Computed values

formula	system	theory	remark	result
defect complex of W_Ga and F near the interface of amorphous HfO<sub>2</sub> on amorphous InGaZnO<sub>4</sub>	2.8 Å into the amorphous InGaZnO4 from interface 1	HISS	one site in one model; the glass itself may hold the carrier; its depth differs with its charge; not checked against measurements	+2/+1 trap level above the valence band edge of amorphous InGaZnO<sub>4</sub> 3.45 eV
near-interface O vacancy with 2 N substituted for 2 O beside it, for amorphous SiO<sub>2</sub> on amorphous InGaZnO<sub>4</sub>	6.4 Å into the amorphous InGaZnO4 from interface 1	HISS	one site in one model; a metastable level in HSE06; a nearby site is lower; a lower state of another sort isn't counted; includes a wider rearrangement of the stack; an unsure charge correction; the same calculation in HSE06 missed its lab check	+4/+3 trap level above the valence band edge of amorphous InGaZnO<sub>4</sub> 1.43 eV